Simulation summary

| crystal | space group | case | method | remark | result |
|---|---|---|---|---|---|
| hexagonal SrAg2Al3 | P6/mmm | lattice parameters set to SrPd2Al3 values | HISS | - | density of states within about 0.2 eV of the Fermi energy 0.242 states/eV per atom |
| cubic MgYPdGa | F-43m | - | DFT (LDA) | - | density of states within about 0.2 eV of the Fermi energy 0.486 states/eV per atom; average Fermi velocity 6.272 10⁵ m/s |
| tetragonal CaSc2Pt3 | P4/mmm | - | optB88-vdW | - | density of states within about 0.2 eV of the Fermi energy 0.558 states/eV per atom |
| SrPdMg | P-6m2 | on the lattice of SrPdIn | r²SCAN+SOC | - | density of states within about 0.2 eV of the Fermi energy 0.424 states/eV per atom; average Fermi velocity 6.678 10⁵ m/s |
| LaAg2GeSi | I4mm | - | DFT (LDA) | - | density of states within about 0.2 eV of the Fermi energy 0.266 states/eV per atom |
| tetragonal Mo2RuAl | P4mm | lattice parameters set to Mo2RuCu values | r²SCAN+D3(BJ)-ATM | - | density of states within about 0.2 eV of the Fermi energy 0.707 states/eV per atom; average Fermi velocity 3.503 10⁵ m/s |
| monoclinic SiTe2F5 | C2/m | - | rVV10 | - | density of states within about 0.2 eV of the Fermi energy 0.239 states/eV per atom; G_VRH 14.31 GPa; VRH Young's modulus 37.64 GPa; ν (Hill average) 0.315 |
| PdSb2 | Pnnm | +2.4% uniaxial strain along [010] | DFT-PBEsol | - | density of states within about 0.2 eV of the Fermi energy 0.396 states/eV per atom; E_strained − E_unstrained 5.754 meV atom⁻¹; uniaxial stress (tension positive) 3.195 GPa |
| VRuIrGa | F-43m | at 4.5 GPa | DFT-r2SCAN | - | density of states within about 0.2 eV of the Fermi energy 0.660 states/eV per atom; average Fermi velocity 1.829 10⁵ m/s; DOS spin polarization near EF 97.20 %; largest local spin magnetic moment μ_spin 1.065 Bohr magnetons |
| cubic MgZnSi | F-43m | - | AM05 | - | density of states within about 0.2 eV of the Fermi energy 0.175 states/eV per atom; average Fermi velocity 7.553 10⁵ m/s |
| orthorhombic TaVAu6 | Cmmm | - | DFT (LDA) | - | density of states within about 0.2 eV of the Fermi energy 0.729 states/eV per atom; DOS spin polarization near EF 45.21 %; largest local spin magnetic moment μ_spin 2.042 Bohr magnetons |
| orthorhombic Eu4AgAs | Cmmm | - | rVV10 | doubtful | density of states within about 0.2 eV of the Fermi energy 1.463 states/eV per atom |